cubic Li7Si2 (Fm-3m, cubic) was studied in r²SCAN, where its heat of formation equals 0.17 eV atom⁻¹.

Within r²SCAN, MgRuAl2 (P4/mmm) is found to have a density ρ of 4.85 g/cm³, an E_hull (compound itself excluded from the hull) of 152 meV atom⁻¹, an atomization energy per atom of 4.22 eV atom⁻¹ and a D(EF) of 0.33 per eV per atom.